First-principles data

According to r²SCAN+U, trigonal SrCo2F6 (space group P-31m, no. 162) has a volumetric mass density of 4.11 g/cm³ and a decomposition energy (negative if stable) of 27 meV/atom.
At the r²SCAN+U level, BaCaFe4O7 (space group Cc) shows a maximum atomic magnetic moment μ_max of 3.70 Bohr magnetons, a magnetisation μ0M of 0.00 T and an energy of the lowest non-ferromagnetic order relative to the ferromagnetic state of -106 meV per magnetic atom.
According to r2SCAN meta-GGA, the (112) surface of MoRhP (space group Pnma) has a surface formation energy of 2.08 J/m2.
At the r²SCAN+rVV10 level, rock-salt ScS (space group Fm-3m, no. 225) shows a shear elastic modulus of 60.4 GPa and a Young's modulus (Y) of 153 GPa.